amorphous WO3, reaction W-O + HCl → W-Cl + H-O of one molecule with one W-O bond, at one 1.7 Å bond picked for a low transition state, with the attacked W bonded to 5 O, and the leaving O to 1 W, in the product
functional: r²SCAN+rVV10
remark: a learned potential made the glass; other bonds change too; its cells are open ones, with large voids; the attacked bond doesn't fully break
distance from the attacked W to the leaving O: 1.86 Å
distance from the attacked W to the molecule's Cl: 2.57 Å
distance from the molecule's Cl to the transferred H: 2.86 Å
distance from the leaving O to the transferred H: 0.97 Å